monoclinic Cu2HgSiTe3S in Cm
functional: HSE06
energy of mixing from Cu2HgSiTe4 and Cu2HgSiS4 in the I-42m structure: 21.91 meV/atom